Compound & Case & Theory & Remark & ETS − E(separately adsorbed products) [eV] \\
\hline
the reaction MoF6* → MoF5* + F* on Mo(110) precovered with 10.7 F per nm² & 1.12 nm² cell & optB88-vdW//rev-vdW-DF2 & the same calculation in rev-vdW-DF2 missed its lab check on clean surfaces' barriers; the layer rearranges into a higher form than its reference, and a lower one may exist; an adsorbed state may be short-lived; it may split as it lands; the layer has a lower arrangement that the search missed; DFT didn't follow the whole path & 1.29 \\
step HCOOH* → CHOH* + O* on DMBD-precovered Ru(101̄5) (1.2 DMBD/nm²) & 1.69 nm² cell, dmbd: 2,3-dimethylbutadiene & RPBE//rev-vdW-DF2 & - & 1.50 \\